* AlIn2P2Sb (#44), -3% biaxial strain in the (001) plane: PBE0 calculated band gap E_g 1.8 eV
* Ge4SSe2Te (#6), +2% biaxial strain in the (001) plane: r2SCAN+rVV10 calculated band gap E_g 0.9 eV
* Hf2La2O5Se2 (#139), at 4 GPa: r2SCAN+rVV10 calculated band gap E_g 2.2 eV
* ordered Ga0.875Al0.125P (#156), -2% biaxial strain in the (0001) plane: r²SCAN calculated band gap E_g 1.6 eV
* AlTi3N4 (#221), on the lattice of Sc3AlN4: WC calculated band gap E_g 0.0 eV
* GaSc2YN4 (#8), on the lattice of YSc2InN4: GGA-PBEsol calculated band gap E_g 0.6 eV
* LiZnSn2 (P-3m1): GGA-PBEsol calculated band gap E_g 0.0 eV
* WPbO5 (#6): PBE0 calculated band gap E_g 3.0 eV
* Mg2ZnO3 (P-3m1), +3% uniaxial strain along [0001], other dimensions held: HSE06@PBE calculated band gap E_g 4.4 eV
* LiAgGeO3 (Pmm2), +1% uniaxial strain along [001]: HSE06@PBE calculated band gap E_g 2.0 eV
* AlIn2N3 (#71), on the lattice of Sc2AlN3: optB88-vdW calculated band gap E_g 1.6 eV
* ordered Cd0.5Zn0.5S (#156): GGA-PBE calculated band gap E_g 1.3 eV
* Ga2Sb2S3Te3 (#8): LDA calculated band gap E_g 0.0 eV
* trigonal Se, +3% biaxial strain in the (0001) plane: LDA (remark: doubtful: it relaxed to a cell whose proportions differ from the given one's by over 8%) calculated band gap E_g 0.5 eV [measured: unstrained Se (grey (trigonal), P3121): band gap = 1.8 eV]
* FeRuSr2O6 (#123): rVV10 calculated band gap E_g 0.0 eV
* wurtzite GaAs (P63mc), +2.25% shear strain between [11-20] and [1-100]: GGA-PBE calculated band gap E_g 0.4 eV [measured: unstrained GaAs (zincblende, F-43m): band gap = 1.4 eV]